5 MoO2Cl2 + 3 SiCl4 + 21 H2 → Mo5Si3 + 22 HCl + 10 H2O (Mo5Si3 solid, all other species gaseous); ωB97M-V with measured sublimation enthalpies and rev-vdW-DF2's formation energy of the solid (remark: this method missed its lab check); ΔHr at 298 K 0.02 eV
reaction Ir(C2H4)2(acac)(g) + 7/2 O2(g) → Ir(s) + 9 CO(g) + 15/2 H2(g), acac: acetylacetonate; CCSD(T) with measured sublimation enthalpies; ΔHr at 298 K -7.85 eV
reaction 5 Ni(CH2CHCH2)Cp(g) + 8 AlCl3(g) + 29/2 H2(g) → Ni5Al3(s) + 5 AlCp(g) + 5 C2H2(g) + 5 CH4(g) + 24 HCl(g); CCSD(T) with measured sublimation enthalpies and rev-vdW-DF2's formation energy of the solid; ΔHr at 298 K 28.79 eV
the reaction 2 PtF6(g) + 4 SiH3Cl(g) → Pt2Si(s) + 3 SiF4(g) + 4 H2(g) + 4 HCl(g); CCSD(T) with measured sublimation enthalpies and rev-vdW-DF2's formation energy of the solid; ΔHr at 298 K -38.86 eV
the reaction Rh(acac)3(g) + 15/16 Si2H6(g) → Rh(s) + 15/8 SiH3OC(CH3)(CHC(CH3)(O))(g) + 9/8 CHCOH(g) + 1.406 C2H4(g) + 9/16 CO2(g), acac: acetylacetonate; ωB97M(2) with measured sublimation enthalpies (remark: the same calculation in ωB97M-V missed its lab check); ΔHr at 298 K 2.85 eV
the reaction WCl5(g) + 5/2 CH3CH2OH(g) → W(s) + 5/2 CH3CHO(g) + 5 HCl(g); CCSD(T) with measured sublimation enthalpies; ΔHr at 298 K 1.72 eV
reaction RhF6(g) + 7 AlI3(g) → RhAl(s) + 6 AlFI2(g) + 9/2 I2(g); CCSD(T) with measured sublimation enthalpies and rev-vdW-DF2's formation energy of the solid; ΔHr at 298 K -11.13 eV
reaction Pt(MeCp)(CH3)3(g) + 9 HCOOH(g) → Pt(s) + 18 CO(g) + 17 H2(g); CCSD(T) with measured sublimation enthalpies; ΔHr at 298 K 12.29 eV
reaction Co(CO)4(g) + SiHCl3(g) + H2(g) → CoSi(s) + 4 CO(g) + 3 HCl(g); ωB97M-V with measured sublimation enthalpies and rev-vdW-DF2's formation energy of the solid (remark: this method missed its lab check); ΔHr at 298 K 1.11 eV
reaction CoCp(CO)2(g) + 9/2 chd(g) → Co(s) + 9/2 C6H6(g) + 5/2 C2H4(g) + 2 CO(g) + 2 H2(g), chd: 1,3-cyclohexadiene; ωB97M-V with measured sublimation enthalpies (remark: this method missed its lab check); ΔHr at 298 K -1.26 eV
the reaction Co(CO)3(NO)(g) + Si2Cl6(g) + 4 H2(g) → CoSi2(s) + 3 CO(g) + 1/2 N2(g) + 6 HCl(g) + H2O(g); ωB97M(2) with measured sublimation enthalpies and rev-vdW-DF2's formation energy of the solid (remark: the same calculation in ωB97M-V missed its lab check); ΔHr at 298 K 3.64 eV
the reaction 1/2 [Cu(iPr-amd)]2(g) + 2 Al(CH3)3(g) → CuAl(s) + Al(iPr-amd)(CH3)2(g) + 1/2 CH2CCH2(g) + 5/2 CH4(g), iPr-amd: N,N'-diisopropylacetamidinate; ωB97M(2) with measured sublimation enthalpies and rev-vdW-DF2's formation energy of the solid (remark: the same calculation in ωB97M-V missed its lab check); ΔHr at 298 K -2.22 eV
the reaction Sc(Me-amd)Cp2(g) + 15/8 SiH2Cl2(g) → ScSi(s) + 5/2 CpH(g) + 7/8 SiHCl3(g) + 3/2 HCN(g) + 17/8 H2(g) + 1/4 N2(g) + 9/8 HCl(g), Me-amd: N,N'-dimethylacetamidinate; ωB97M-V with measured sublimation enthalpies and rev-vdW-DF2's formation energy of the solid (remark: this method missed its lab check); ΔHr at 298 K 6.04 eV
the reaction 3 MoO2Cl2(g) + 2 (CH3)2NNH2(g) → Mo(s) + 2 MoOCl3(g) + 4 CO(g) + 8 H2(g) + 2 N2(g); ωB97M(2) with measured sublimation enthalpies (remark: the same calculation in ωB97M-V missed its lab check); ΔHr at 298 K 3.97 eV
reaction Ni(acac)2(g) + CH3CH(CH3)OH(g) → Ni(s) + 2 Hacac(g) + CH3C(CH3)O(g), Hacac: acetylacetone (enol), acac: acetylacetonate; ωB97M-V with measured sublimation enthalpies (remark: this method missed its lab check); ΔHr at 298 K -0.02 eV
reaction Ru(Me-amd)2(CO)2(g) + Al(CH3)3(g) → RuAl(s) + 7/2 C2H4(g) + 4 HCN(g) + 2 CO(g) + 9/2 H2(g), Me-amd: N,N'-dimethylacetamidinate; ωB97M(2) with measured sublimation enthalpies and rev-vdW-DF2's formation energy of the solid (remark: the same calculation in ωB97M-V missed its lab check); ΔHr at 298 K 7.86 eV